First-principles data

| compound | symmetry | method | result |
|---|---|---|---|
| orthorhombic Hf2CN | Pmmm | DFT (PBE) | electronic DOS in a window of about ±0.4 eV centered on the Fermi energy 0.225 states/eV per atom; relative energy vs. Pm ordering -4.406 meV per atom |
| monoclinic Co5Ir3Si8 | Cm | optB88-vdW | electronic DOS in a window of about ±0.4 eV centered on the Fermi energy 0.446 states/eV per atom; spin polarisation in the vicinity of the Fermi level -3.23 %; maximum spin magnetic moment on a single atom 0.383 μB |